[r2SCAN+U+rVV10] (1 0 3)-oriented Ca3Fe2O5Cl2 surface [I4/mmm, No. 139], half a layer of Ca termination above Cl, from the bulk band edges: E_vac − E_VBM = 5.4 eV
[HSE06] (0 0 1)-oriented orthorhombic TlI surface, half a layer of TlI termination above TlI, from the bulk band edges: E_vac − E_VBM = 5.8 eV; vs experimental value: TlI (Cmcm): ionisation energy 5.6 eV (photoelectric emission)
[HSE06] (0001)-oriented glaserite-type Cs3NaMo2O8 surface, half a layer of Na termination above Cs, from the bulk band edges: E_vac − E_VBM = 6.0 eV
[HSE06] Ba2BiScO6 [Fm-3m], (110) surface, ending in half a plane of O over Ba2BiScO2, from the bulk band edges: E_vac − E_VBM = 7.3 eV
[r2SCAN] (0 1 0)-oriented K4MgW3O12 surface [P-1, No. 2], O termination above K, from the bulk band edges: E_vac − E_VBM = 6.2 eV
[HSE06] CuAlSeS [Cc], (110) surface, ending in S over Al, S and Al, from the bulk band edges: E_vac − E_VBM = 6.2 eV
[HSE06] (11-20)-oriented Bi6IrO12 surface [R-3, No. 148], Bi termination above O and BiO, from the bulk band edges: E_vac − E_VBM = 5.2 eV
[HSE06] (1 1 0)-oriented SrRh2F11 surface [I4/mcm, No. 140], 4 F termination above Rh2F4, from the bulk band edges: E_vac − E_VBM = 9.7 eV
[HSE06] (01-12)-oriented 15R-ZnS surface [R3m, No. 160], half a layer of S termination above Zn, S, Zn and S, from the bulk band edges: E_vac − E_VBM = 7.0 eV; vs experimental value: ZnS (phase not stated): ionisation energy 7.5 eV
[HSE06] MgCd7Te8 [F-43m], (210) surface, ending in half a plane of Te over MgCd3, from the bulk band edges: E_vac − E_VBM = 6.2 eV
[r2SCAN] (1 2 1)-oriented olivine-type Mg2SiS4 surface, S termination above 2 S, from the bulk band edges: E_vac − E_VBM = 6.8 eV
[HSE06] La3NiAlS7 [P63], (11-20) surface, ending in half a plane of S over half a plane of Ni2Al2S2, half a plane of S and La, from the bulk band edges: E_vac − E_VBM = 6.2 eV
[HSE06] (0 1 0)-oriented Sr2GdSbO6 surface [P21/c, No. 14], O termination above O and SrO, from the bulk band edges: E_vac − E_VBM = 7.2 eV
[HSE06] (1 0 0)-oriented perovskite ScCrO3 surface, 2 O termination above ScO, from the bulk band edges: E_vac − E_VBM = 6.5 eV
[r2SCAN+U] CaNiP2O7 [P-1], (101) surface, ending in 2 O over Ni, from the bulk band edges: E_vac − E_VBM = 8.0 eV
[r2SCAN] (1 1 0)-oriented YNbO2(SeO3)2 surface [Cmce, No. 64], 3 O termination above 3 O and OSe, from the bulk band edges: E_vac − E_VBM = 7.3 eV
[HSE06] (1 0 1)-oriented Ba2SrIn2O6 surface [I4/mmm, No. 139], InO termination above O, from the bulk band edges: E_vac − E_VBM = 4.9 eV
[r2SCAN+rVV10] Sb3AsTe6 [P21/m], (10-1) surface, ending in Te over As, Te and Sb, from the bulk band edges: E_vac − E_VBM = 4.8 eV
[HSE06] (1 0 -2)-oriented C8H8Cu2N8 surface [P21/c, No. 14], N (out of CNH) termination above CH (out of CNH) and H, from the bulk band edges: E_vac − E_VBM = 6.8 eV
[HSE06] Ca4Al2Si2O11 [C2], (100) surface, ending in half a plane of O over Ca, from the bulk band edges: E_vac − E_VBM = 7.8 eV
[r2SCAN] (10-10)-oriented La3NiInS7 surface [P63, No. 173], half a layer of Ni termination above S, from the bulk band edges: E_vac − E_VBM = 5.8 eV
[r2SCAN] chiolite (Na5Al3F14), (1 0 0) surface, 2 Na termination above half a layer of F and 2 F, from the bulk band edges: E_vac − E_VBM = 7.3 eV
[r2SCAN] (1 1 0)-oriented Ca3Al2P4 surface [C2/c, No. 15], Ca termination above P, from the bulk band edges: E_vac − E_VBM = 3.6 eV
[r2SCAN] (0 0 1)-oriented Ba2TbNbO6 surface [I4/m, No. 87], TbNbO4 termination above O, from the bulk band edges (remark: 4f levels left out): E_vac − E_VBM = 5.6 eV
[r2SCAN] (0 1 1)-oriented Sr2ZnF6 surface [Cmce, No. 64], half a layer of Sr termination above 3 F, half a layer of Sr, ZnF4 (out of Zn2F6) and 2 Sr, from the bulk band edges: E_vac − E_VBM = 5.4 eV
[HSE06] (0 0 1)-oriented BaGe(AsO4)2 surface [C2/m, No. 12], half a layer of Ba termination above O, from the bulk band edges: E_vac − E_VBM = 5.3 eV
[r2SCAN+rVV10] (1 1 -1)-oriented C17H9Cl2NO3Pb surface [P-1, No. 2], H (out of C2HCl) termination above C, 2 H, 2 C, 2 C, OH, C2Cl (out of C2HCl) and Cl, from the bulk band edges: E_vac − E_VBM = 6.0 eV
[HSE06] (0 1 0)-oriented Hf3TiO8 surface [P-1, No. 2], 2 O termination above O, from the bulk band edges: E_vac − E_VBM = 8.4 eV
[r2SCAN+rVV10] (1 1 0)-oriented Ni(O2)2F2 surface [Pca21, No. 29], O termination above O and O, from the bulk band edges: E_vac − E_VBM = 7.2 eV
[HSE06] ZnO [P63mc], (11-20) surface, ending in ZnO over ZnO, from the bulk band edges: E_vac − E_VBM = 7.0 eV; vs experimental value: ZnO (zincite, P63mc): ionisation energy 7.8 eV (film, nanostructure, nanocrystalline coating, surface not cleaned in vacuum, XPS valence band edge)
[HSE06] (1 1 0)-oriented β-PbF2 surface, PbF2 termination above PbF2, from the bulk band edges: E_vac − E_VBM = 7.0 eV
[r2SCAN+rVV10] Rb2MoS4 [Pnma], (100) surface, ending in S over Rb, from the bulk band edges: E_vac − E_VBM = 5.3 eV